DFT results

We ran optB88-vdW//rev-vdW-DF2 on the reaction CCHCHCHCH(C)O* + O* → CCHCCHCH(C)O* + OH* on Ru(10-15) (remark: the same calculation in rev-vdW-DF2 missed its lab check; a much lower path may exist) and found that its ETS − EIS, with the reactants adsorbed separately as the initial state is 2.05 eV.
When the reaction Al(CH3CH(CH2)CH3)3* + TiCpCl3* → Al(CH3CH(CH2)CH3)3Cl* + TiCpCl2* on Al-terminated Al3Ti(110) is calculated with rev-vdW-DF2 (remark: this method missed its lab check; only an estimate, as no saddle converged), the ETS − EIS, with the reactants adsorbed separately as the initial state is 0.40 eV.
We ran rev-vdW-DF2 on MoF6_ads + SiH3_ads → MoF5_ads + SiH3F_ads over Mo(110) (remark: this method missed its lab check; an adsorbed state has a lower form, perhaps behind a barrier; only an estimate, as no saddle converged) and found that its ETS − EIS, with the reactants adsorbed separately as the initial state is 1.29 eV.
When the reaction cod* + O* → cyclo[CH2CH2CHCHCH2CHCHCH]* + OH* on Rh(111) (cod: 1,5-cyclooctadiene) is calculated with optB88-vdW//rev-vdW-DF2 (remark: the same calculation in rev-vdW-DF2 missed its lab check), the ETS − EIS, with the reactants adsorbed separately as the initial state is 1.12 eV.
When the step in which adsorbed CH3C(O)CH2O and adsorbed O react to give adsorbed CH2C(O)CH2O and adsorbed OH on Cu(111) is calculated with RPBE//rev-vdW-DF2, the ETS − EIS, with the reactants adsorbed separately as the initial state is 0.58 eV.
We ran r2SCAN+rVV10//rev-vdW-DF2 on the reaction Al(CH3CH(CH2)CH3)2* + ScCp2Cl* → Al(CH3CH(CH2)CH3)2Cl* + ScCp2* on Al/Sc-terminated Al3Sc(111) (remark: the same calculation in rev-vdW-DF2 missed its lab check) and found that its ETS − EIS, with the reactants adsorbed separately as the initial state is 0.56 eV.
We ran rev-vdW-DF2 on the reaction H2* + Cl* → HCl* + H* on Al-terminated γ-TiAl(110) (remark: this method missed its lab check; a lower path, on which other bonds change too, may exist) and found that its ETS − EIS, with the reactants adsorbed separately as the initial state is 1.49 eV.
We ran r2SCAN+rVV10//rev-vdW-DF2 on the surface reaction RuH* + H* → Ru* + H2* on the Al-terminated RuAl(100) surface (remark: the same calculation in rev-vdW-DF2 missed its lab check; the saddle is only one stage's, and another may be higher; DFT didn't follow the whole path; the top lies below the separated reactants or products) and found that its ETS − EIS, with the reactants adsorbed separately as the initial state is -0.03 eV.
We ran r2SCAN+rVV10//rev-vdW-DF2 on cyclo[C(CHCH3)CHCHCHCH]* + O* → cyclo[C(CHCH2)CHCHCHCH]* + OH* on Ir(111) (remark: the same calculation in rev-vdW-DF2 missed its lab check; a lower path, on which other bonds change too, may exist) and found that its ETS − EIS, with the reactants adsorbed separately as the initial state is 1.71 eV.
We ran r2SCAN+rVV10//rev-vdW-DF2 on the reaction NiCl2* + H* → NiCl* + HCl* on Ni/Si-terminated NiSi(111) (remark: the same calculation in rev-vdW-DF2 missed its lab check; the saddle is only one stage's, and another may be higher; a lower minimum lies just before the saddle; DFT didn't follow the whole path) and found that its ETS − EIS, with the reactants adsorbed separately as the initial state is 1.37 eV.
When the elementary step Hf(NH2)Cl4* + H* → Hf(NH2)Cl3* + HCl* on Hf/N-terminated HfN(100) is calculated with optB88-vdW//rev-vdW-DF2 (remark: the same calculation in rev-vdW-DF2 missed its lab check; the program warned about an electronic state; close to its periodic image, so may depend on the cell's size; freeing the products takes more than this barrier; only an estimate, as no saddle converged; a reactant or product has no intact minimum), the ETS − EIS, with the reactants adsorbed separately as the initial state is 2.18 eV.
When the reaction TiBr4* + Si* → TiBr3* + SiBr* on Si-terminated C49-TiSi2(021) (axes a < c < b) is calculated with optB88-vdW//rev-vdW-DF2 (remark: the same calculation in rev-vdW-DF2 missed its lab check; the path may rise further; only an estimate, as no saddle converged), the ETS − EIS, with the reactants adsorbed separately as the initial state is 0.27 eV.